Computed values

r2SCAN+rVV10 run on BeH2Br2 [C2/c, #15] finished: density-of-states mass md* for holes = 6.8 m_0, valence-band effective DOS at 300 K = 4.5e+20 cm^-3, E(VB) − E(VB−1) = 0.01 eV
r2SCAN+rVV10 shifted to the HSE06 gap run on AsHSe2 [P-1] finished: refractive index extrapolated to infinite wavelength = 3.78, high-frequency relative permittivity = 14.3, n(589 nm) = 3.31, long-wavelength birefringence = 1.642, optical birefringence at 589 nm = 0.276, direct absorption edge (α = 1 μm⁻¹) = 0.49 eV
r2SCAN+rVV10 run on In3Te2Se2 [C2/m, #12] finished: interband imaginary permittivity ε″ at 3 eV = 17, interband imaginary permittivity ε″ at 5 eV = 10
r2SCAN+rVV10 run on Li2BPDC (C14H8Li2O4) [P2_1/c, #14] finished: elastic modulus c11 = 194 GPa, elastic modulus c12 = 39.1 GPa, elastic modulus c13 = 30.9 GPa, elastic modulus c22 = 34.8 GPa, elastic modulus c23 = 21.5 GPa, elastic modulus c33 = 21.0 GPa
HSE06 run on radium actinium uranium oxide (Ra2AcUO6) [Fm-3m, #225] finished: theoretical band gap = 3.4 eV
r²SCAN run on ScTiBe2Si2 [P-3m1] finished: bare intraband plasma frequency ħω_p = 4.13 eV, lowest bare plasma energy over all polarisations = 3.84 eV, position of the lowest plasmon resonance = 17.63 eV, αs (opaque sample) = 48 %, VLT (10 nm film) = 25 %, spectral width of the indefinite-permittivity range = 0.00 eV
r2SCAN shifted to the HSE06 gap run on Ba4Sn3O10 [I4/mmm] finished: refractive index extrapolated to infinite wavelength = 1.98, high-frequency relative permittivity = 3.91, n(589 nm) = 2.02, long-wavelength birefringence = 0.017, optical birefringence at 589 nm = 0.019, Abbe's number = 28
r2SCAN+U run on cesium neptunium fluoride (Cs2NpF8) [I4/mmm, #139] finished: ΔHf = -3.1 eV atom⁻¹
r²SCAN run on lanthanum nickel palladium antimonide (La2NiPdSb2) [P-6m2, #187] finished: N(EF) including spin-orbit coupling = 0.26 per eV per atom
r²SCAN run on Co2YBP [I4mm, #107] finished: nearest-neighbour bond length d(Co–B) = 2.02 angstrom, nearest-neighbour bond length d(Co–P) = 2.19 angstrom, nearest-neighbour bond length d(Y–P) = 2.88 angstrom
r²SCAN run on niobium cobalt boride (NbCo2B2) [P2_1/m, #11] finished: volume-normalized absorption cross section of a small nanosphere in water (400–700 nm) = 11 μm²/μm³, volume-normalized absorption cross section of a small nanosphere in water (700–1350 nm) = 3.5 μm²/μm³
r²SCAN run on FePt2Zn intermetallic [P4/mmm, #123] finished: elastic modulus c11 = 349 GPa, elastic modulus c12 = 112 GPa, elastic modulus c13 = 167 GPa, elastic modulus c33 = 272 GPa, elastic modulus c44 = 98.5 GPa, elastic modulus c66 = 61.1 GPa